Calculated properties

r2SCAN run on Zn3Mg3GeO8 (C2/m) (remark: doubtful) finished: directionally averaged hole effective mass (harmonic mean) = 0.858 m_e
PBEsol run on CuLi4Br5 (R3m) finished: directionally averaged hole effective mass (harmonic mean) = 0.979 m_e, Hill shear modulus = 7.20 GPa, E_Hill = 19.74 GPa, stiffness matrix element C11 = 39.48 GPa, stiffness matrix element C12 = 21.62 GPa
HSE06 run on NbGaBa2O6 (Fm-3m) (remark: doubtful) finished: directionally averaged hole effective mass (harmonic mean) = 1.268 m_e
HISS run on magnesium gallium selenide (P-42m) (remark: doubtful) finished: directionally averaged hole effective mass (harmonic mean) = 0.733 m_e
MS-PBEl run on MgCd2STe2 (P3m1) finished: directionally averaged hole effective mass (harmonic mean) = 0.294 m_e
LDA run on mercury(II) metavanadate (Amm2) (remark: doubtful) finished: directionally averaged hole effective mass (harmonic mean) = 2.054 m_e
r2SCAN run on AlGa3AsSb2P (Pm) (remark: doubtful) finished: directionally averaged hole effective mass (harmonic mean) = 0.273 m_e
r2SCAN run on InBaP (P3m1) finished: directionally averaged hole effective mass (harmonic mean) = 0.338 m_e
PBEsol run on HgK2SiSSe3 (Cm) (remark: doubtful) finished: directionally averaged hole effective mass (harmonic mean) = 1.004 m_e
SG4 run on GaKCs3I5 (P1) (remark: doubtful) finished: directionally averaged hole effective mass (harmonic mean) = 2.216 m_e
TM run on MgHfIrAl (F-43m) finished: directionally averaged hole effective mass (harmonic mean) = 0.643 m_e
r2SCAN run on NbLaCa2O6 (C2/m) finished: directionally averaged hole effective mass (harmonic mean) = 2.251 m_e, frequency of the highest optical mode at Γ in the computed cell = 753.6 cm^-1
r2SCAN run on Zn5HgTe6 (P3m1) finished: directionally averaged hole effective mass (harmonic mean) = 0.271 m_e
SCAN+rVV10 run on K2HOCl (P2_1/m) (remark: doubtful) finished: directionally averaged hole effective mass (harmonic mean) = 3.605 m_e
HSE06 run on AgCuBeGeSe4 (I-4) finished: directionally averaged hole effective mass (harmonic mean) = 0.275 m_e, ΔH_mix relative to BeCu2GeSe4 (I-42m) and BeAg2GeSe4 (I-42m) = 13.95 meV/atom
PBEsol run on Li3Cs2H5 (C2/m) finished: directionally averaged hole effective mass (harmonic mean) = 0.909 m_e, Hill shear modulus = 12.32 GPa, E_Hill = 30.21 GPa, ν_VRH = 0.226, polycrystalline longitudinal elastic wave velocity v_l = 3.428 km s⁻¹